Computed values

rhombohedral LuAl$_3$O$_6$ (space group R3), Ge$_{Al}$ center (site 1 of 3), 1 of 12 replaced by PBE+D3(BJ) (remark: doubtful: it includes the strain energy of another functional's geometry) → energy of substitution 5.27 eV
orthorhombic Mg$_6$GaSb (space group Pmm2), Si$_{Sb}$ center, 1 of 4 replaced by DFT (r2SCAN) → energy of substitution 0.70 eV